Calculated properties

Li3Ga2FeS6, two-dimensional (2D) nanosheet
functional: DFT (PBEsol)
remark: not the ground state
electron affinity (EA): 6.08 eV

CoBrCl, two-dimensional (2D) nanosheet, both in-plane lattice constants changed by +0.5%
functional: PW91
electron affinity (EA): 5.99 eV

GaAlO3, two-dimensional (2D) nanosheet
functional: DFT (PBE)
remark: doubtful
electron affinity (EA): 7.00 eV

BiSb3Se6, sheet, +2.25% biaxial strain in its plane
functional: MS2
electron affinity (EA): 5.18 eV

CdSn3O4, sheet, -1% uniaxial strain in its plane, at right angles to a shortest lattice vector
functional: DFT-LDA
remark: doubtful
electron affinity (EA): 2.60 eV

germanium disulfide (GeS2), two-dimensional (2D) nanosheet, +3% in-plane uniaxial strain perpendicular to the shortest lattice vector, other dimensions fixed
functional: DFT (r2SCAN)
electron affinity (EA): 4.41 eV

indium monosulfide (InS), two-dimensional (2D) nanosheet, same cell size and shape as InSe
functional: DFT (PBEsol)
electron affinity (EA): 4.94 eV

SnGeSeTe, two-dimensional (2D) nanosheet, uniaxial ε = +0.8% along the shortest lattice translation
functional: DFT-LDA
remark: doubtful
electron affinity (EA): 3.63 eV

ZrSSe, two-dimensional (2D) nanosheet, same cell size and shape as PtSSe
functional: DFT (PBE)
remark: doubtful
electron affinity (EA): 5.32 eV

CoCrS2Br2, two-dimensional (2D) nanosheet
functional: DFT (r2SCAN)
electron affinity (EA): 5.82 eV

MgCl2, sheet
functional: DFT (PBEsol)
electron affinity (EA): 2.17 eV

BiSb5Se9, two-dimensional (2D) nanosheet
functional: PBE0@PBE
electron affinity (EA): 4.60 eV

GeS, sheet, on the lattice of GeSe
functional: hybrid DFT (HSE06)
electron affinity (EA): 3.27 eV

BiGe2SbS5, two-dimensional (2D) nanosheet, both in-plane lattice constants changed by +2.25%
functional: HSEsol
remark: doubtful
electron affinity (EA): 5.26 eV

ordered W0.5Mo0.5S2, two-dimensional (2D) nanosheet, uniaxially strained in-plane by -1.5%, normal to a shortest lattice vector
functional: DFT (PBE)
electron affinity (EA): 4.06 eV

InTe, sheet
functional: PW91+SOC
electron affinity (EA): 3.68 eV

PtPI, sheet, +4% biaxial strain in its plane
functional: DFT (PBE)
remark: doubtful
electron affinity (EA): 4.01 eV

W2S3Se, sheet
functional: DFT-LDA
remark: doubtful
electron affinity (EA): 3.93 eV

HfSnSeS3, two-dimensional (2D) nanosheet, uniaxially strained in-plane by +1.6%, normal to a shortest lattice vector
functional: DFT (PBE)
electron affinity (EA): 6.21 eV

ordered GaSe0.5S0.5, two-dimensional (2D) nanosheet
functional: hybrid DFT (HSE06)
remark: doubtful
electron affinity (EA): 3.50 eV

GeSn3O4, sheet
functional: DFT (PBE)
electron affinity (EA): 2.64 eV

tin diselenide (SnSe2), two-dimensional (2D) nanosheet, both in-plane lattice constants changed by -1.2%
functional: DFT-LDA
electron affinity (EA): 5.35 eV

Pb2SSe, sheet, -2% uniaxial strain in its plane, at right angles to a shortest lattice vector
functional: DFT-LDA
remark: doubtful
electron affinity (EA): 3.43 eV

gallium selenide (GaSe), two-dimensional (2D) nanosheet, both in-plane lattice constants changed by +2%
functional: HSE06@PBE
electron affinity (EA): 3.69 eV

As2SeTe2, sheet
functional: DFT (PBEsol)
electron affinity (EA): 4.16 eV

GeSSe, sheet
functional: DFT (r2SCAN)
remark: doubtful
electron affinity (EA): 5.93 eV

NbWReS6, two-dimensional (2D) nanosheet, both in-plane lattice constants changed by +3.6%
functional: HSE06@PBE
electron affinity (EA): 4.60 eV

ordered Hf0.75Zr0.25Se2, two-dimensional (2D) nanosheet, both in-plane lattice constants changed by +2.25%
functional: DFT (PBE)
electron affinity (EA): 4.98 eV

SnHfS4, two-dimensional (2D) nanosheet
functional: DFT (PBE)
electron affinity (EA): 6.19 eV

Hf4PtS8TeSe, sheet, +1.5% biaxial strain in its plane
functional: DFT (PBE)
electron affinity (EA): 5.00 eV

Al2NCl, two-dimensional (2D) nanosheet, both in-plane lattice constants changed by +3%
functional: HSE06+D3(BJ)
electron affinity (EA): 2.45 eV

ZrPtS2Se2, sheet, +1.6% biaxial strain in its plane
functional: DFT (PBE)
remark: doubtful
electron affinity (EA): 5.23 eV